Calculated properties

compound, system, functional, remark, result
bare RuO2(110), "ordered monolayer of the thiol C12H26S (R-SH → RS* + H*, R = dodecyl, H* on a surface anion), 3.4 molecules per nm², 2 per cell", rev-vdW-DF2, "r2SCAN+rVV10's magnetism here may be an artefact; without spin, though the layer may be magnetic", "number of gauche defects in the tails 0 per cell; average number of bonds between adsorbate and surface, Nb 1 per molecule; average S–Ru bond length (molecule–surface) 2.33 Å"
"rutile GeO2, clean (110) surface", "ordered monolayer of the sulfonic acid C10H5F17O3S (R-SO3H → RSO3* + H*, R = 1H,1H,2H,2H-perfluorodecyl, H* on a surface anion), 2.8 molecules per nm², 1 per cell", rev-vdW-DF2, sensitive to the slab's thickness, "number of gauche defects in the tails 0 per cell; average number of bonds between adsorbate and surface, Nb 2 per molecule; average O–Ge bond length (molecule–surface) 2.05 Å"
adsorbate-free Ni(111) surface, "ordered monolayer of the alkyne C10H18 (R-C≡CH → RCC* + ½ H2, R = octyl), 3.85 molecules per nm², 1 per cell", rev-vdW-DF2, -, "number of gauche defects in the tails 0 per cell; average number of bonds between adsorbate and surface, Nb 5 per molecule; average C–Ni bond length (molecule–surface) 1.93 Å"
clean wz-ZnO(10-10) surface, "ordered monolayer of the phosphonic acid C11H25O4P (R-PO(OH)2 → RPO3H* + H*, R = 11-hydroxyundecyl, H* on a surface anion), 2.39 molecules per nm², 2 per cell", rev-vdW-DF2, "protons moved, so the layer isn't quite the equation's product", "number of gauche defects in the tails 0 per cell; average number of bonds between adsorbate and surface, Nb 2 per molecule; average O–Zn bond length (molecule–surface) 1.94 Å"
clean (-111) surface of monoclinic ZrO2, "ordered monolayer of the thiol C12H23F3S (R-SH → RS* + H*, R = 12,12,12-trifluorododecyl, H* on a surface anion), 4.51 molecules per nm², 2 per cell", rev-vdW-DF2, "protons moved, so the layer isn't quite the equation's product", "number of gauche defects in the tails 0 per cell; average number of bonds between adsorbate and surface, Nb 1.5 per molecule; average S–Zr bond length (molecule–surface) 2.91 Å"
"rutile TiO2, clean (110) surface", "ordered monolayer of the phosphonic acid C12H24F3O3P (R-PO(OH)2 → RPO3H* + H*, R = 12,12,12-trifluorododecyl, H* on a surface anion), 3.92 molecules per nm², 3 per cell", rev-vdW-DF2, "sensitive to the slab's thickness; not every molecule is bonded to the surface; protons moved, so the layer isn't quite the equation's product", "number of gauche defects in the tails 0 per cell; average number of bonds between adsorbate and surface, Nb 1.33 per molecule; average O–Ti bond length (molecule–surface) 2.04 Å"
adsorbate-free Al(111) surface, "ordered monolayer of the alcohol C10H5F17O (R-OH → RO* + ½ H2, R = 1H,1H,2H,2H-perfluorodecyl), 3.63 molecules per nm², 1 per cell", rev-vdW-DF2, -, "number of gauche defects in the tails 0 per cell; average number of bonds between adsorbate and surface, Nb 3 per molecule; average O–Al bond length (molecule–surface) 2.07 Å"
adsorbate-free Co(0001) surface, "ordered monolayer of the carboxylic acid C13H23F3O2 (R-COOH → RCOO* + ½ H2, R = 12,12,12-trifluorododecyl), 4.76 molecules per nm², 1 per cell", rev-vdW-DF2, -, "number of gauche defects in the tails 0 per cell; average number of bonds between adsorbate and surface, Nb 2 per molecule; average O–Co bond length (molecule–surface) 1.98 Å"